DFT results

| compound | space group | case | method | orientationally averaged effective hole mass (harmonic average) [m_e] | strain energy per atom [meV/atom] | stress along the uniaxial loading direction (positive for tension) [GPa] |
|---|---|---|---|---|---|---|
| Al3Ga2InP6 | #8 | uniaxially strained by +0.8% along [001] | PBEsol | 0.276 | 0.332 | 0.667 |